Computed values

an antiparallel bilayer of boron phosphide with its upper layer shifted 5/6 of the cell's long diagonal from Ab Ac stacking (sites lettered from the bottom, anions in capitals, Ab Ba is at 1/3) was studied in r2SCAN+rVV10 (remark: not checked against measurements), where its energy relative to Ab Ba stacking equals -17.99 meV per unit cell and its interlayer spacing between the facing atomic planes equals 3.865 Å.